When three-step thermal ALD of Ni on the Ni(111) surface with sequential Ni(CO)4, O2 and CH3OH exposures (doses: 10 Pa for 2 s then 100 Pa for 10 s then 100 Pa for 10 s, with 5 s purges) is calculated with a mean-field microkinetic model on rev-vdW-DF2 (worse than guessing on published processes) (remark: this model missed its lab check; may miss an oxide, with no Hubbard U; the model has no sink for the precursor's carbon, so any that stays limits growth; saturation is unsure, as dense layers rebuild the surface; unlimited, CVD-like growth from an endless supply of gas, with solid C favoured), the net growth per cycle (GPC) of Ni at 100 °C is 4.8 atoms/nm², the net growth per cycle (GPC) of Ni at 200 °C is 2200 atoms/nm², the net growth per cycle (GPC) of Ni at 300 °C is 120000 atoms/nm² and the net growth per cycle (GPC) of Ni at 400 °C is 160000 atoms/nm².